Simulation summary

| compound | case | functional | remark | log10 of the equilibrium fractional coverage by the intact molecule at 250 °C, ignoring reactions |
|---|---|---|---|---|
| methylated amorphous SiO2 (a model of SiOCH), with 2.8 Si-CH3 and 1.4 OH per nm² | RuO4 adsorbed on a full inhibitor layer of butyl(dimethylamino)dimethylsilane (bound by SiMe2(nBu)(NMe2) + H* → SiC6H15* + C2H7N; 0.7 per nm²), 1.45 nm² cell, gas at 10 Pa | transition-state theory on rev-vdW-DF2//r²SCAN+rVV10 | not checked against measurements; one patch of a glass that a learned potential made; the slab may have a lower form; with estimated vibrations | -8.9 |